Simulation summary

| compound | functional | elastic stiffness coefficient c33 [GPa] | elastic stiffness coefficient c44 [GPa] | elastic stiffness coefficient c66 [GPa] | experiment |
|---|---|---|---|---|---|
| C15 MgCu2 | DFT-LDA | 163 | 54.6 | 54.6 | C44 42.3 GPa |